rev-vdW-DF2 predicts that the reaction Ti(C2H5)(CH3)Cl2* + H* → Ti(CH3)Cl2* + C2H6* on Al-terminated Al3Ti(110) has a Ti-C bond length in the transition state (breaking bond) of 2.35 angstrom, a d(C–H) at the transition state for the incipient bond of 1.58 angstrom, a rigid-slab imaginary frequency at the first-order saddle point, given as a positive number of 680 cm^-1, a q_Bader(ads) at the TS of -1.67 e and a ΔE_ZPE‡ for the forward reaction of -0.01 eV.